Simulation summary

Q: What does transition-state theory on rev-vdW-DF2//r2SCAN+rVV10 give for the reaction Co(CO)3(NO) → Co(CO)2(NO)* + CO (neutral ligand's displacement) on (0001)-oriented α-Al2O3 with a hydroxylated surface, 15.3 bridge-bonded OH per nm² (1.37 nm² cell) (remark: not checked against measurements)?
A: The log10 of the rate coefficient in s⁻¹ for crossing the barrier out of the adsorbed state at 300 °C is 2.0 and the log10 of the rate coefficient in s⁻¹ for crossing the barrier out of the adsorbed state at 400 °C is 3.7.

Q: What does HSE06 give for a substitutional Ag impurity (Ag_C) in diamond (C) (net spin 2 μB at charge +1 and 3 μB at charge 0) (remark: the spin is unsure)?
A: The (0/+1) CTL above the VBM is 1.44 eV and the (0/+1) CTL below the CBM is 3.85 eV.